DFT results

| formula | system | functional | remark | result |
|---|---|---|---|---|
| a bilayer of SnSSe (S-Sn-Se from the bottom) on ZrS2 in AbC BcA stacking | sites lettered from the bottom, anions in capitals, strained to a common lattice | optB86b-vdW | not checked against measurements | VBM energy with the top-side vacuum level set to zero -5.967 eV; CBM energy referenced to the top-surface vacuum level -5.289 eV |
| SnSSe/GaSe (top/bottom) heterobilayer, AbbA CbA, SnSSe layer sequence Se-Sn-S from below | stacking notation starts at the bottom, capitals mark anions, common in-plane lattice imposed on the layers | rev-vdW-DF2 | not checked against measurements | VBM energy with the top-side vacuum level set to zero -6.268 eV; CBM energy referenced to the top-surface vacuum level -5.665 eV |
| 4-layer GaS slab stacked AbbA BaaB AbbA BaaB from bottom to top | site order: bottom to top, uppercase = anion | r2SCAN+rVV10 | not checked against measurements | VBM relative to the vacuum level above (at 0.07 of the way from Γ to K) -5.978 eV; proportion of the valence-band-edge state localised in layer 1 from the bottom 13 %; proportion of the valence-band-edge state localised in layer 2 from the bottom 37 %; proportion of the valence-band-edge state localised in layer 3 from the bottom 37 %; proportion of the valence-band-edge state localised in layer 4 from the bottom 13 %; M-point conduction-band minimum (CBM) measured from the upper-surface vacuum level -3.914 eV |
| HfSSe (S-Hf-Se from the bottom) on HfSe₂ bilayer in AbC AbC stacking | stacking notation starts at the bottom, capitals mark anions, common in-plane lattice imposed on the layers | DFT-LDA | not checked against measurements; rough, as the gap is nearly or fully closed | VBM energy with the top-side vacuum level set to zero -5.516 eV; CBM energy referenced to the top-surface vacuum level -5.376 eV |
| a 6-layer stack of WSe2 in AbA BcB CaC BcB AbA BcB stacking | sites lettered from the bottom, anions in capitals | r2SCAN+rVV10 | not checked against measurements | zone-center VBM energy with the top-side vacuum level set to zero -5.040 eV; proportion of the valence-band-edge state localised in layer 1 from the bottom 3 %; proportion of the valence-band-edge state localised in layer 2 from the bottom 21 %; proportion of the valence-band-edge state localised in layer 3 from the bottom 40 %; proportion of the valence-band-edge state localised in layer 4 from the bottom 26 %; proportion of the valence-band-edge state localised in layer 5 from the bottom 8 % |